r2SCAN run on Sr4Cu2O7 in C2/m, (111) surface finished: surface energy γ = 0.7 J/m^2
r2SCAN run on Ca₂In (112) surface in Pnma, #62 finished: surface energy γ = 0.7 J/m^2
r²SCAN+rVV10 run on Ni₇PtSi₈ (1-11) surface in P-1, #2, spin polarisation off finished: surface energy γ = 2.0 J/m^2
r²SCAN+rVV10 run on ZnIn₂GeN₄ (230) surface in Pmn2₁, #31 finished: surface energy γ = 1.8 J/m^2
r²SCAN+rVV10 run on Ag₂SnSe₃ (33-1) surface in Cc, #9 (remark: may be polar) finished: surface energy γ = 0.5 J/m^2
r2SCAN run on AgGe₂As₃ (11-1) surface in Cc, #9 finished: surface energy γ = 0.5 J/m^2
r2SCAN run on HfSb (110) surface in P2₁3, #198 finished: surface energy γ = 1.2 J/m^2
r²SCAN+rVV10 run on delta-Sb₂Te (01-13) surface finished: surface energy γ = 0.5 J/m^2
r2SCAN run on anatase titanium dioxide (100) surface in I4₁/amd, #141 finished: surface energy γ = 0.8 J/m^2; vs observed: TiO2 (anatase, I41/amd): mean surface energy = 0.7 J/m²
r²SCAN+rVV10 run on SrCu (210) surface in Pm-3m, #221 (remark: perhaps lowered by a distortion) finished: surface energy γ = 0.6 J/m^2
r2SCAN run on SrAg₅ (0001) surface in P6/mmm, #191 finished: surface energy γ = 0.8 J/m^2
r2SCAN run on Cr₃N₂ (11-23) surface in R-3c, #167 finished: surface energy γ = 1.6 J/m^2
r2SCAN run on Cu2ZnGeTeS3 in Cm, (001) surface finished: surface energy γ = 0.4 J/m^2
r2SCAN run on Mn₄N₃ (001) surface in I4/mmm, #139 finished: surface energy γ = 1.1 J/m^2
r2SCAN run on durangite (NaAl(AsO₄)F), (11-2) surface finished: surface energy γ = 1.0 J/m^2
r2SCAN run on YAgTe₂ (001) surface in P-42₁m, #113 finished: surface energy γ = 0.4 J/m^2
r2SCAN run on Ti₄Ni₄Ge₇ (211) surface in I4/mmm, #139, spin polarisation off finished: surface energy γ = 1.5 J/m^2
r2SCAN run on ordered CdTe₀.₂₅S₀.₇₅ (331) surface in P-43m, #215 finished: surface energy γ = 0.5 J/m^2
r²SCAN+rVV10 run on rock-salt InAs in Fm-3m, (100) surface finished: surface energy γ = 0.6 J/m^2; vs observed: InAs (F-43m): surface energy = 0.43 J/m² (single crystal, (110) face, indentation)
r2SCAN run on strontium lutetium oxide (001) surface in Cmcm, #63 finished: surface energy γ = 1.2 J/m^2
r2SCAN run on ThNi2Sn2 in P4/nmm, (100) surface, no spin finished: surface energy γ = 1.3 J/m^2
r²SCAN+rVV10 run on Zr₄BN₃ (01-18) surface in R-3m, #166 finished: surface energy γ = 1.8 J/m^2
r2SCAN run on pyrochlore cadmium pyrotantalate (111) surface finished: surface energy γ = 1.4 J/m^2
r2SCAN run on DyNiGe₂ (131) surface in Cmcm, #63, spin polarisation off finished: surface energy γ = 1.1 J/m^2